Q: What does PET-OMat-S (machine-learned potential) give for Ti2Ta2Ru5Ni in P4mm?
A: The energy of formation is -0.40 eV per atom.

Q: What does PET-MAD-S 1.6 (machine-learned potential) give for Cu6CdCl8 in Fm-3m?
A: The energy of formation is -0.60 eV per atom.

Task: estimate the PET-OMat-S (machine-learned potential) result for tetragonal Li₅GaN₂Te in P4/mmm, #123.
Answer: energy of formation -0.50 eV per atom

Q: What does GGA-PBE give for monoclinic FeTi₂Te₃Se in Cm, #8 (remark: doubtful: it includes the strain energy of another functional's geometry)?
A: The energy of formation is -0.56 eV per atom.